Calculated properties

the gas-phase protolysis TaH(NH2)2Cp2 + NH3 → Ta(NH2)3Cp2 + H2 was studied in PBE0-D3(BJ)//ωB97X-D3(BJ) (remark: the same calculation in ωB97M-V missed its lab check on transition metals' reaction enthalpies), where its reaction enthalpy at 298 K equals -3.3 kJ/mol.
Within r²SCAN-D4//ωB97X-D3(BJ), the gas-phase reaction MoO(CH3O)2Cl2 + CH3OH → MoO(CH3O)3Cl + HCl (remark: the same calculation in ωB97M-V missed its lab check on transition metals' reaction enthalpies) is found to have a reaction enthalpy at 298 K of 14.1 kJ/mol.
Within PW6B95-D3(BJ)//ωB97X-D3(BJ), the gas-phase addition RuOF4 + N2H4 → Ru(NH2NH)(OH)F4 (remark: not checked against measurements; spin-contaminated) is found to have a reaction enthalpy at 298 K of -205.8 kJ/mol.
Within PBE0-D3(BJ)//ωB97X-D3(BJ), the gas-phase addition Ta((CH3)3CN)(N(CH3)2)3 + HCl → Ta((CH3)3CNH)(N(CH3)2)3Cl (remark: not checked against measurements) is found to have a reaction enthalpy at 298 K of -146.3 kJ/mol.
the gas-phase insertion RhCl(CO)2 + GeH2 → Rh(GeH2Cl)(CO)2 was studied in PW6B95-D3(BJ)//ωB97X-D3(BJ) (remark: the same calculation in ωB97M-V missed its lab check on transition metals' reaction enthalpies; the bond is only partly broken in the product), where its reaction enthalpy at 298 K equals -246.7 kJ/mol.
Within r²SCAN-D4//ωB97X-D3(BJ), the gas-phase oxidative addition Ru(tmm)(CO)2 + Cl2 → Ru(tmm)Cl2(CO)2 (tmm: trimethylenemethane) (remark: the same calculation in ωB97M-V missed its lab check on transition metals' reaction enthalpies; a species has a lower, rearranged form) is found to have a reaction enthalpy at 298 K of -189.3 kJ/mol.
the abstraction reaction Ni(TMEDA)Cl2 + F -> Ni(CH3N(CH2)CH2CH2N(CH3)CH3)Cl2 + HF (gas phase) (tmeda: tetramethylethylenediamine) was studied in ωB97M-V//ωB97X-D3(BJ) (remark: this method missed its lab check on transition metals' reaction enthalpies; spin-contaminated), where its reaction enthalpy at 298 K equals -205.3 kJ/mol, its Gibbs energy of reaction at 100 °C and 1 bar equals -211.1 kJ/mol, its Gibbs energy of reaction at 200 °C and 1 bar equals -212.6 kJ/mol, its Gibbs energy of reaction at 300 °C and 1 bar equals -214.1 kJ/mol and its Gibbs energy of reaction at 400 °C and 1 bar equals -215.6 kJ/mol.
the gas-phase reaction Rh(CH2CHCH2)(CO)2 + HBr → RhBr(CO)2 + CH3CHCH2 was studied in PW6B95-D3(BJ)//ωB97X-D3(BJ) (remark: the same calculation in ωB97M-V missed its lab check on transition metals' reaction enthalpies), where its reaction enthalpy at 298 K equals 7.5 kJ/mol.
the gas-phase ligand exchange SiH(N(CH3)2)3 + Zn(C2H5)2 ⟶ Si(CH2CH3)(N(CH3)2)3 + ZnH(C2H5) was studied in PBE0-D3(BJ)//ωB97X-D3(BJ) (remark: not checked against measurements), where its reaction enthalpy at 298 K equals -26.7 kJ/mol.
the gas-phase reaction W(OH)2Cl4 + H2O → W(OH)3Cl3 + HCl was studied in ωB97M-V//ωB97X-D3(BJ) (remark: this method missed its lab check on transition metals' reaction enthalpies), where its reaction enthalpy at 298 K equals -15.5 kJ/mol, its Gibbs energy of reaction at 100 °C and 1 bar equals -15.3 kJ/mol, its Gibbs energy of reaction at 200 °C and 1 bar equals -15.6 kJ/mol, its Gibbs energy of reaction at 300 °C and 1 bar equals -16.0 kJ/mol and its Gibbs energy of reaction at 400 °C and 1 bar equals -16.5 kJ/mol.
Within PW6B95-D3(BJ)//ωB97X-D3(BJ), the gas-phase reaction of ScBr3 with (CH3)2NNH2 to form Sc(CH3N(CH3)NH)Br2 by proton transfer and HBr elimination (remark: the same calculation in ωB97M-V missed its lab check on transition metals' reaction enthalpies) is found to have a reaction enthalpy at 298 K of 10.0 kJ/mol.
Within r²SCAN-D4//ωB97X-D3(BJ), the gas-phase ligand exchange Rh(acac)(cod) + AlH(CH3)2 → RhH(cod) + Al(acac)(CH3)2 (acac: acetylacetonate, cod: 1,5-cyclooctadiene) (remark: not checked against measurements) is found to have a reaction enthalpy at 298 K of -76.0 kJ/mol.
the reaction of Si(CH3)2(N(CH3)2)(NH2) with NH3 in the gas phase to give Si(CH3)(N(CH3)2)(NH2)2 and CH4 was studied in r²SCAN-D4//ωB97X-D3(BJ), where its reaction enthalpy at 298 K equals -70.4 kJ/mol.
the gas-phase ligand exchange SiF(CH3)3 + Al(CH3)3 → Si(CH3)4 + Al(CH3)2F was studied in PW6B95-D3(BJ)//ωB97X-D3(BJ) (remark: not checked against measurements), where its reaction enthalpy at 298 K equals -43.4 kJ/mol.
the gas-phase reaction SiF2I2 + HI → SiFI3 + HF was studied in ωB97M-V//ωB97X-D3(BJ), where its reaction enthalpy at 298 K equals 71.5 kJ/mol, its Gibbs energy of reaction at 100 °C and 1 bar equals 75.1 kJ/mol, its Gibbs energy of reaction at 200 °C and 1 bar equals 76.4 kJ/mol, its Gibbs energy of reaction at 300 °C and 1 bar equals 77.7 kJ/mol and its Gibbs energy of reaction at 400 °C and 1 bar equals 79.0 kJ/mol.
Within PW6B95-D3(BJ)//ωB97X-D3(BJ), the gas-phase ligand exchange NiCl2 + AlH(CH3)2 → NiHCl + Al(CH3)2Cl (remark: not checked against measurements) is found to have a reaction enthalpy at 298 K of -23.8 kJ/mol.